Task: estimate the r2SCAN+D3(BJ)-ATM result for Cl₂F₄GaTl [C2/m] (remark: doubtful: it includes the strain energy of another functional's geometry).
Answer: energy of mixing from TlGaF6 and TlGaCl6 in the R-3 structure 16.52 meV/atom